* (-111)-oriented monoclinic ZrO2 after surface hydroxylation (4.5 × 10¹⁴ OH/cm² in bridging sites), surface Zr atom (bonded to 6 O, and to N of the adsorbate; 1.1 Å below the adsorbate-free surface's top heavy atom) beside intact adsorbed Hf(NMe2)4, coverage 0.75 per nm²: PBEsol ΔSCF on r²SCAN+rVV10 geometries (remark: its lab check passed, but had no case like this; its calibration, in a metal, may not carry over; a bond of the surface opens; less sure for a transition metal in a compound) Zr 3d5/2 core ionization energy (relative to the vacuum level of the surface with no adsorbate, calibrated using one experimental peak) 185.99 eV